Simulation summary

[r²SCAN] IrSn2 (Fm-3m): colour CIELAB (L*) = 73, colour CIELAB (a*) = 2, colour CIELAB (b*) = 6, colour CIELAB (C*) = 6
[r2SCAN+rVV10] Cu2PuS3 (P21/m): states at the Fermi level per eV per atom of its element (Cu 3d) = 0.059, states at the Fermi level per eV per atom of its element (Pu 6d) = 0.049, states at the Fermi level per eV per atom of its element (Pu 5f) = 1.46, states at the Fermi level per eV per atom of its element (S 3p) = 0.060
[r2SCAN+U] Ba2PuAmO6 (Immm): net moment = 0.90 μB per atom
[r²SCAN] Y4RuIr (P2_1/c): interband ε2 (3 eV) = 13, interband ε2 (5 eV) = 8.1
[r²SCAN] barium hexafluoroiridate(IV) (R-3m): gap slope with pressure = -7.4 meV/GPa, calculated gap slope with log volume = 0.42 eV, calculated least direct gap slope with log volume = 0.42 eV, log moment slope with log volume = 0.04, hydrostatic bulk modulus = 57.3 GPa
[r²SCAN] K3NaW2O8 (C2/c): nearest neighbours (W–O) = 1.78 Å, nearest neighbours (Na–O) = 2.38 Å, nearest neighbours (K–O) = 2.56 Å
[r2SCAN+U shifted to the HSE06 gap] Tl3SrNi2F9 (P-3m1): refractive index at long wavelengths = 1.77, electronic permittivity = 3.12, refractive index at 589 nm = 1.80, birefringence at long wavelengths = 0.000, birefringence at 589 nm = 0.000, Abbe number = 35
[r²SCAN] Ge3SiO8 (P3_221): bulk over shear modulus = 1.37, longitudinal sound speed = 4.65 km/s, transverse sound speed = 2.82 km/s, mean sound speed = 3.12 km/s, Debye temperature = 392 K, minimum lattice thermal conductivity = 1.0 W/(m K)
[r²SCAN] YRh3SiB (P-6m2): energy of formation = -0.87 eV per atom
[r²SCAN] Ca3Ag4Ge4 (Immm): electrons per atom (filled shells, Ag 4d) = 9.8, band centre from the Fermi level (filled shells, Ag 4d) = -5.00 eV, electrons per atom (filled shells, Ge 4s) = 1.6, band centre from the Fermi level (filled shells, Ge 4s) = -8.35 eV, electrons per atom (filled shells, Ge 4p) = 3.6, band centre from the Fermi level (filled shells, Ge 4p) = -2.25 eV
[HSE] C6H8MnO4 (C2/c): calculated band gap = 5.06 eV
[r²SCAN] Ca2Zn2GeSi (P-6m2): states at the Fermi level = 0.12 per eV per atom
[r²SCAN] LaNi2Si (R-3m): states at the Fermi level = 0.57 per eV per atom
[r²SCAN] CrB-type ThRu: mean Bader charge (Th) = 1.32 e, mean Bader charge (Ru) = -1.32 e
[r²SCAN] Nb4SnGeB2 (P-6m2): wavelength (dip in reflectance) = 610 nm, reflectance (dip in reflectance) = 44 %
[r2SCAN+rVV10] MgICl (C2/m): field gradient Vzz (Mg) = 0.33 ×10²¹ V/m², field gradient's asymmetry (Mg) = 0.99, quadrupole coupling size (Mg) = 1.57 MHz, highest NQR line (Mg) = 0.416 MHz, field gradient Vzz (I) = -3.79 ×10²¹ V/m², field gradient's asymmetry (I) = 1